Computed values

formula & symmetry & method & atomic volume [A^3/atom] \\
\hline
Cd$_2$SbAsBr$_2$ & Pm, No. 6 & optB88-vdW & 30.6 \\
Ta$_3$W$_5$ & Pmm2 & PET-OMAD-S (machine-learned potential) & 16.6 \\